Simulation summary

CrReO4 (space group C2/m) by r2SCAN+U -> reflection dip wavelength λ_dip 420 nm, reflectivity at the bottom of the spectral dip 26 %